Simulation summary

According to hybrid DFT (HSE06), SrBeH₄ [I4₁/amd] has a computed band gap of 3.57 eV.
At the DD-RSH-CAM with spin-orbit coupling level, SnMoO₄ [I4₁/a] shows a computed band gap of 2.81 eV.
At the hybrid DFT (HSE06) level, NaGaSi₂N₄ [I4̄] shows a computed band gap of 4.15 eV.
At the hybrid DFT (HSE06) level, Sr₂SnGeO₆ [I4/m] shows a computed band gap of 2.99 eV.
At the DFT (r2SCAN) level, LiSrBr₃ [Cmcm] shows a computed band gap of 4.90 eV.
According to hybrid DFT (HSE06), La₂GeI₂ [P3̄m1] has a computed band gap of 0.68 eV.
At the GW (G₀W₀@r²SCAN) level, CsK₂Sb (potassium cesium antimonide) [Fm3̄m] (start: r²SCAN) shows a computed band gap of 2.23 eV. In experiments on CsK2Sb (Fm-3m), the band gap is 1.0 eV.
At the r²SCAN+rVV10 level, Ba2SrCd2As4 [C2/m] shows a computed band gap of 0.00 eV.
At the DFT (r2SCAN) level, NaBaBr₃ [Cmcm] shows a computed band gap of 4.72 eV.
According to DD-r²SCANH with spin-orbit coupling, RaPbW₂O₈ [I4̄] has a computed band gap of 5.70 eV.
According to hybrid DFT (HSE06), LiInBr2 [I-42d] has a computed band gap of 3.21 eV.
At the hybrid DFT (HSE06) level, Lu₂OBrCl₅ [Cm] shows a computed band gap of 3.89 eV.